{"formula": "ScGaInAlO6", "sg": "Cm, No. 8", "case": "uniaxial [010] strain of -0.8%", "xc": "DFT-PBEsol", "unit cell dimension a [Å]": 12.86, "b-axis lattice constant [Å]": 3.146, "c [Å]": 5.952, "density [g/cm3]": 4.969, "average nearest-neighbor distance ⟨d_NN⟩ [Å]": 1.864, "shortest Ga nearest-neighbour distance [Å]": 1.830}
{"formula": "MgZnSn4O10", "sg": "Amm2", "xc": "DFT-r2SCAN", "unit cell dimension a [Å]": 10.26, "b-axis lattice constant [Å]": 3.944, "c [Å]": 10.34, "density [g/cm3]": 5.752, "average nearest-neighbor distance ⟨d_NN⟩ [Å]": 2.012}